DFT results

Task: estimate the TASK on r2SCAN geometries result for rutile GeO₂ (P42/mnm) with a 4.17% Hf fraction on the Ge sublattice (1.5×10²¹ cm⁻³) (periodic dopants in charge state q = 0, undoped lattice parameters from r2SCAN, w/o SOC) (remark: not checked against measurements).
Answer: Ē_d − EV of the lowest Hf d level in the CB 5.73 eV, bottom edge of the lowest conduction-band Hf d level, measured from the VBM 5.59 eV, upper edge of the lowest Hf d resonance inside the conduction band, referenced to the VBM 5.85 eV, occupation of the lowest conduction-band Hf d level 0.0 % and Hf-projected weight of the lowest Hf d state in the conduction band 49 %